First-principles data

MoAg (Cmmm), uniaxially strained by +1.2% along [100] / PBEsol / frequency of the lowest Γ-point optical mode (negative values denote imaginary frequencies) 90.78 cm⁻¹
LiAlS2 (R3m), keeping the LiAlSe2 lattice / PBE+D3(BJ) (remark: without LO-TO splitting) / highest optical phonon frequency at Γ 535 cm⁻¹
AuIn2Sb2 (P-1), +1.5% biaxial strain parallel to (001) / WC / average DOS within approximately ±0.2 eV of the Fermi level 0.389 states/eV per atom
CuAlTi2O6 (R3), -2.25% biaxial strain parallel to (0001) / PBEsol / frequency of the lowest Γ-point optical mode (negative values denote imaginary frequencies) 109.3 cm⁻¹
SnZnTe2 (P-6m2) / PBE+D3(BJ) / a 4.268 Å / lattice constant c 17.49 Å / crystallographic density Dx 5.288 g/cc / average nearest-neighbor distance 2.763 Å
YMgBiSb (P4/nmm) / PBE / formation enthalpy -0.57 eV atom⁻¹
Cs2BrI (P4/mmm), -0.5% biaxial strain parallel to (001) / PBE / static k value 9.5
InGaAl2O6 (Cm), -1.5% biaxial strain parallel to (010) / PET-OMat-S (machine-learned potential) / V/N 10.9 Å3/atom
Ge5C3 (P-43m), keeping the Si5C3 lattice / PBEsol / average nearest-neighbor distance 1.989 Å / mean Ge-site bond distance (CN = 4) 2.050 Å
Cd3SSeTe (P3m1) / SevenNet-0 (machine-learned potential) / Hill shear modulus 11.58 GPa / E_VRH 31.72 GPa / elastic stiffness constant C11 57.43 GPa / elastic stiffness constant C12 31.53 GPa / elastic stiffness constant C13 30.33 GPa / elastic stiffness constant C33 65.42 GPa
BaErFe4O7 (P1) / PBE+U (remark: 4f levels left out) / computed k-mesh bandgap (can be wider than the actual bandgap, values under 0.1 eV given as 0) 1.80 eV
SiGe (Pmma) / BLYP / computed minimum direct band gap 0.559 eV